First-principles data

Formula, Functional, Work of separation (WoS) [J/m^2], Minimum distance across the interface d_min [angstrom], Interface dipole Δ [eV]
Fm-3m CaS(100) on Pnnm FeSe2(101), r2SCAN+rVV10, 0.696, 2.88, -1.11